a-InGaZnO4, initially bare, after adding HBr at 0.9 nm⁻², recoil ejection of Br from the surface, outermost Br atom with 2 Br-Zn bonds to the surface, 4.507 eV recoil along the outward surface normal, 1.16 nm² cell, 0 K, single trajectory | r²SCAN molecular dynamics (remark: the fragment may still share charge with the slab where its flight was stopped; a learned potential made the glass) | local magnetic moment in the atomic spheres of the Br at 16.3 fs 0.00 μB | local magnetic moment in the atomic spheres of the Br at 34.3 fs 0.00 μB | local magnetic moment in the atomic spheres of the Br at 53.8 fs 0.00 μB | local magnetic moment in the atomic spheres of the Br at 77.8 fs 0.00 μB | local magnetic moment in the atomic spheres of the Br at 107.8 fs 0.24 μB
Ge vacancy defect near the (001) Ge/HfO2 interface, 4-fold Ge-coordinated site in Ge, 1.8 Å away from interface 1, where the upper Ge(001) face meets HfO2 | hybrid DFT (HSE06) (remark: one site in one model; the defect moves or rebonds away from this site) | net spin polarization N↑ − N↓ in charge state +4 0.00 μB | shortest Ge-Ge distance across the vacancy in charge state +4 3.35 Å